1. amorphous SiO₂ with an OH coverage of 4.1 nm⁻², etch step (*O)3Si(OH) + HI(g) → (*O)3SiI + H2O(g) (HI replacing OH), initial first coordination shell of one Si: four O neighbors at 1.59, 1.61, 1.64, 1.65 Å, in-plane cell area 1.45 nm²: ωB97M-V//r²SCAN+rVV10 with a CCSD(T) cluster correction (remark: not checked against measurements; one patch of a glass that a learned potential made; one site of one small amorphous model; the surface is metastable, as it has a lower form) E_ads before reaction (negative = bound) -0.27 eV, reaction energy from the separated reactants to the separated products 0.76 eV, ΔE_rxn (separated reactants → adsorbed products, before desorption) 0.17 eV, product desorption energy 0.59 eV
2. CH₃-Si(111) (every atop Si site bearing one CH₃), etch step (*Si)3Si(CH3) + HF(g) → (*Si)3SiF + CH4(g) (HF replacing CH3), simulation cell of 1.15 nm²: HSE06-D3(BJ)//r²SCAN+rVV10 with a ωB97M-V cluster correction (remark: not checked against measurements) adsorption energy E_ads before reaction (negative = exothermic) -0.12 eV, reaction energy from separated reactants to separated products -1.37 eV, ΔE (separated reactants → adsorbed products) -1.48 eV, desorption energy of the gas-phase product 0.11 eV